HISS run on LaSi3Ta, film with its surfaces parallel to the (11-20) planes, thickness t ≈ 9 Å (ordered-cell indices), Ga substitution at the outermost Si sites finished: mean density of states in a window of roughly ±0.2 eV centred on EF = 0.454 states/eV per atom